Crystal	Case	Functional	Remark	Result
SiOCH model surface of methylated a-SiO2 (2.8 Si-CH3/nm², 1.4 OH/nm²)	reaction O-H* + Si(nPr)(OMe)3 → O-Si(nPr)(OMe)2* + MeOH (Si(nPr)(OMe)3 = trimethoxy(propyl)silane), 1.45 nm² supercell, gas pressure 10 Pa	transition-state theory on ωB97M-V//r2SCAN+rVV10	r2SCAN+rVV10 missed its lab check on sticking probabilities; one patch of a glass that a learned potential made; the saddle covers only part of the step; the slab may have a lower form	log10 of the net rate per site in s⁻¹, ignoring competing reactions (150 °C) -7.3; log10 of the net rate per site in s⁻¹, ignoring competing reactions (250 °C) -6.8; log10 of the net rate per site in s⁻¹, ignoring competing reactions (350 °C) -6.5; log10 of the net rate per site in s⁻¹, ignoring competing reactions (450 °C) -6.3
bare Cu(111)	reaction SiPh(OMe)3 → C9H13O3Si* + H* (by C-H scission; SiPh(OMe)3 = trimethoxy(phenyl)silane), 1.48 nm² cell, gas at 10 Pa	transition-state theory on optB88-vdW//r2SCAN+rVV10	r2SCAN+rVV10 missed its lab check on sticking probabilities; assumes that the H is carried off	log10 of the net rate per site in s⁻¹, ignoring competing reactions (150 °C) -6.2; log10 of the net rate per site in s⁻¹, ignoring competing reactions (250 °C) -5.5; log10 of the net rate per site in s⁻¹, ignoring competing reactions (350 °C) -5.0; log10 of the net rate per site in s⁻¹, ignoring competing reactions (450 °C) -4.5
OH-terminated amorphous HfO2 (6.7 OH nm⁻²)	reaction O-H* + HfCp2Cl2 → O-Hf(C5H5)2Cl* + HCl (HfCp2Cl2 = dichlorobis(cyclopentadienyl)hafnium) at a full inhibitor layer of acetic acid (bound by AcOH + OH* → C2H3O2* + H2O; 6.7 per nm²), less one molecule per cell,, 1.19 nm² supercell, gas pressure 10 Pa	transition-state theory on HSE06-D3(BJ)//r2SCAN+rVV10	not checked against measurements; a lower path may exist; a surface atom is drawn up, over an unknown barrier; an unconfirmed saddle; one patch of a glass that a learned potential made; with estimated vibrations	log10 of the net rate per site in s⁻¹, ignoring competing reactions (150 °C) -17.2; log10 of the net rate per site in s⁻¹, ignoring competing reactions (250 °C) -14.0; log10 of the net rate per site in s⁻¹, ignoring competing reactions (350 °C) -11.8
clean ruthenium (0001) surface	reaction SiH3(nBu) → C4H11Si* + H* (by C-H scission; SiH3(nBu) = butylsilane), 1.01 nm² supercell, gas pressure 10 Pa	transition-state theory on r2SCAN+rVV10	this method missed its lab check on sticking probabilities; other bonds change too; with estimated vibrations	log10 of the net rate per site in s⁻¹, ignoring competing reactions (150 °C) 4.4; log10 of the net rate per site in s⁻¹, ignoring competing reactions (250 °C) 4.4; log10 of the net rate per site in s⁻¹, ignoring competing reactions (350 °C) 4.4; log10 of the net rate per site in s⁻¹, ignoring competing reactions (450 °C) 4.3
amorphous Si3N4 with 4.3 NH2 and 4.3 NH per nm²	reaction N-H* + HfCl4 → N-HfCl3* + HCl at a full inhibitor layer of 1,2,4-triazole (bound by triazole + NH2* → C2H2N3* + NH3; 3.4 per nm²), less one molecule per cell,, 1.16 nm² cell, gas at 10 Pa	transition-state theory on rev-vdW-DF2//r2SCAN+rVV10	not checked against measurements; an unconfirmed saddle; its edge-sharing tetrahedra may be unusually reactive; one patch of a glass that a learned potential made; the slab has a lower form; with estimated vibrations	log10 of the net rate per site in s⁻¹, ignoring competing reactions (150 °C) -14.9; log10 of the net rate per site in s⁻¹, ignoring competing reactions (250 °C) -9.7; log10 of the net rate per site in s⁻¹, ignoring competing reactions (350 °C) -6.1
hydroxylated m-ZrO2(-111) surface (4.5 bridging OH/nm²)	reaction O-H* + Mo(MeCp)(CO)2(NO) → O-Mo(CO)2(NO)* + MeCpH (Mo(MeCp)(CO)2(NO) = dicarbonyl(methylcyclopentadienyl)(nitrosyl)molybdenum), 1.33 nm² supercell, gas pressure 10 Pa	transition-state theory on r2SCAN+rVV10	this method missed its lab check on sticking probabilities; with estimated vibrations	log10 of the net rate per site in s⁻¹, ignoring competing reactions (150 °C) -1.2; log10 of the net rate per site in s⁻¹, ignoring competing reactions (250 °C) -1.3; log10 of the net rate per site in s⁻¹, ignoring competing reactions (350 °C) -1.3; log10 of the net rate per site in s⁻¹, ignoring competing reactions (450 °C) -1.4
bare Co(0001)	reaction Mo(NMe2)4 → Mo(NMe2)3* + NMe2* (Mo(NMe2)4 = tetrakis(dimethylamido)molybdenum), 0.84 nm² cell, gas at 10 Pa	transition-state theory on r2SCAN+rVV10	this method missed its lab check on sticking probabilities; crowded by its periodic images; the product can fall back, so it assumes a further step that takes 1 s	log10 of the net rate per site in s⁻¹, ignoring competing reactions (150 °C) 1.7; log10 of the net rate per site in s⁻¹, ignoring competing reactions (250 °C) 1.6; log10 of the net rate per site in s⁻¹, ignoring competing reactions (350 °C) 1.5; log10 of the net rate per site in s⁻¹, ignoring competing reactions (450 °C) 1.4
amorphous Al2O3 with 7.2 OH per nm²	reaction [C4H7O2]* + Mo(CO)6 → [C4H7O2]Mo(CO)5* + CO at a full inhibitor layer of butanoic acid (bound by nPrCOOH + OH* → C4H7O2* + H2O; 4.5 per nm²), less one molecule per cell,, 1.11 nm² cell, gas at 10 Pa	transition-state theory on rev-vdW-DF2//r2SCAN+rVV10	not checked against measurements; an unconfirmed saddle; one patch of a glass that a learned potential made; the reference layer relaxed to a lower form; the slab has a lower form; with estimated vibrations	log10 of the net rate per site in s⁻¹, ignoring competing reactions (150 °C) -13.6; log10 of the net rate per site in s⁻¹, ignoring competing reactions (250 °C) -11.2; log10 of the net rate per site in s⁻¹, ignoring competing reactions (350 °C) -9.6
bare W(110)	reaction [C5H7O2]* + Zr(NMe2)4 → NMe2* + [C5H7O2]Zr(NMe2)3* (Zr(NMe2)4 = tetrakis(dimethylamido)zirconium) at a full inhibitor layer of acetylacetone (enol) (bound by Hacac → C5H7O2* + ½ H2; 2.7 per nm²), 1.48 nm² cell, gas at 10 Pa	transition-state theory on rev-vdW-DF2//r2SCAN+rVV10	not checked against measurements; a higher saddle may lie on the way; the product can fall back, so it assumes a further step that takes 1 s; with estimated vibrations	log10 of the net rate per site in s⁻¹, ignoring competing reactions (150 °C) -35.5; log10 of the net rate per site in s⁻¹, ignoring competing reactions (250 °C) -30.1; log10 of the net rate per site in s⁻¹, ignoring competing reactions (350 °C) -26.5
clean molybdenum (110) surface	reaction Hf(NMe2)4 → C8H23HfN4* + H* (by C-H scission; Hf(NMe2)4 = tetrakis(dimethylamido)hafnium) at a full inhibitor layer of 3-hexyne (bound by hexyne → C6H9* + ½ H2; 3.3 per nm²), 1.54 nm² supercell, gas pressure 10 Pa	transition-state theory on rev-vdW-DF2//r2SCAN+rVV10	not checked against measurements; a product has no bond to the surface, and might desorb; assumes that the H is carried off; with estimated vibrations	log10 of the net rate per site in s⁻¹, ignoring competing reactions (150 °C) -26.0; log10 of the net rate per site in s⁻¹, ignoring competing reactions (250 °C) -22.3; log10 of the net rate per site in s⁻¹, ignoring competing reactions (350 °C) -19.6
bare Si(100), with buckled dimers (p(2×2))	reaction PH3 → PH2* + H*, 1.18 nm² cell, gas at 10 Pa	transition-state theory on HSE06-D3(BJ)//r2SCAN+rVV10	r2SCAN+rVV10 missed its lab check on sticking probabilities; a by-product's leaving isn't counted; a lower path may exist; the product can fall back, so it assumes a further step that takes 1 s	log10 of the net rate per site in s⁻¹, ignoring competing reactions (150 °C) 4.6; log10 of the net rate per site in s⁻¹, ignoring competing reactions (250 °C) 4.6; log10 of the net rate per site in s⁻¹, ignoring competing reactions (350 °C) 4.5; log10 of the net rate per site in s⁻¹, ignoring competing reactions (450 °C) 3.7
model native oxide of Mo: a-MoO3, 4.1 OH nm⁻²	reaction O-H* + MoOCl4 → O-MoCl4(OH)*, 1.46 nm² supercell, gas pressure 10 Pa	transition-state theory on HSE06-D3(BJ)//r2SCAN+rVV10	r2SCAN+rVV10 missed its lab check on sticking probabilities; an upper limit; from a constrained structure, not a true saddle; one patch of a glass that a learned potential made; the product can fall back, so it assumes a further step that takes 1 s; with estimated vibrations	log10 of the net rate per site in s⁻¹, ignoring competing reactions (150 °C) -15.2; log10 of the net rate per site in s⁻¹, ignoring competing reactions (250 °C) -14.9; log10 of the net rate per site in s⁻¹, ignoring competing reactions (350 °C) -14.7; log10 of the net rate per site in s⁻¹, ignoring competing reactions (450 °C) -14.6
TiN(100) (clean surface)	reaction Ru(tmm)(CO)3 → Ru(tmm)(CO)2* + CO* (Ru(tmm)(CO)3 = tricarbonyl(trimethylenemethane)ruthenium) at a full inhibitor layer of pivalic acid (bound by tBuCOOH → C5H9O2* + ½ H2; 3.9 per nm²), 1.78 nm² supercell, gas pressure 10 Pa	transition-state theory on r2SCAN+rVV10	not checked against measurements; from a constrained structure, not a true saddle; its electronic state is in doubt; the final products' energy is unknown; the reference layer relaxed to a lower form; with estimated vibrations	log10 of the net rate per site in s⁻¹, ignoring competing reactions (150 °C) -67.3; log10 of the net rate per site in s⁻¹, ignoring competing reactions (250 °C) -54.9; log10 of the net rate per site in s⁻¹, ignoring competing reactions (350 °C) -46.5